- ordered BeCdS$_{1.5}$Te$_{0.5}$ in R3m: DFT-PBEsol c$_{13}$ 42.93 GPa, c$_{33}$ 136.9 GPa, c$_{44}$ 21.27 GPa, Poisson's ratio (Hill) 0.330, longitudinal wave speed c$_{L}$ in a polycrystal 4.644 km s⁻¹, transverse acoustic velocity v$_{T}$ in polycrystalline form 2.340 km s⁻¹
- WVSi$_{2}$ in P$\bar{6}$m2: DFT-PBEsol c$_{13}$ 193.6 GPa, c$_{33}$ 348.5 GPa, c$_{44}$ 165.8 GPa, intraband plasma frequency ω$_{p}$ (isotropic average) 4.642 eV, ab-plane unscreened plasma frequency 4.752 eV, intraband plasma energy for polarisation parallel to the c axis 4.415 eV
- TiPd$_{2}$Zn$_{3}$ in P4mm: DFT-PBEsol c$_{13}$ 122.2 GPa, c$_{33}$ 193.5 GPa, c$_{44}$ 70.59 GPa, largest local spin magnetic moment μ$_{spin}$ 0.376 μ_B, Poisson's ratio (Hill) 0.393
- ZnAlAsTe in R3m: DFT-PBEsol c$_{13}$ 32.90 GPa, c$_{33}$ 115.3 GPa, c$_{44}$ 26.82 GPa, Poisson's ratio (Hill) 0.280, longitudinal wave speed c$_{L}$ in a polycrystal 4.577 km s⁻¹, transverse acoustic velocity v$_{T}$ in polycrystalline form 2.528 km s⁻¹
- RbYTe$_{2}$ in P$\bar{3}$m1: SG4 c$_{13}$ 16.57 GPa, c$_{33}$ 57.91 GPa, c$_{44}$ 16.60 GPa, Poisson's ratio (Hill) 0.264, longitudinal wave speed c$_{L}$ in a polycrystal 3.214 km s⁻¹, transverse acoustic velocity v$_{T}$ in polycrystalline form 1.821 km s⁻¹
- SrLi$_{2}$S$_{2}$ in P$\bar{3}$m1: DFT (LDA) c$_{13}$ 31.11 GPa, c$_{33}$ 102.0 GPa, c$_{44}$ 39.45 GPa, Poisson's ratio (Hill) 0.217, longitudinal wave speed c$_{L}$ in a polycrystal 5.817 km s⁻¹, transverse acoustic velocity v$_{T}$ in polycrystalline form 3.497 km s⁻¹
- CuPd in P$\bar{6}$m2: DFT-PBEsol c$_{13}$ 126.6 GPa, c$_{33}$ 305.9 GPa, c$_{44}$ 48.58 GPa, Poisson's ratio (Hill) 0.345, longitudinal wave speed c$_{L}$ in a polycrystal 5.015 km s⁻¹, transverse acoustic velocity v$_{T}$ in polycrystalline form 2.441 km s⁻¹
- LiCd$_{2}$GaS$_{4}$ in I$\bar{4}$2m: DFT-PBEsol c$_{13}$ 45.79 GPa, c$_{33}$ 66.08 GPa, c$_{44}$ 29.23 GPa, Poisson's ratio (Hill) 0.336, longitudinal wave speed c$_{L}$ in a polycrystal 4.391 km s⁻¹, transverse acoustic velocity v$_{T}$ in polycrystalline form 2.185 km s⁻¹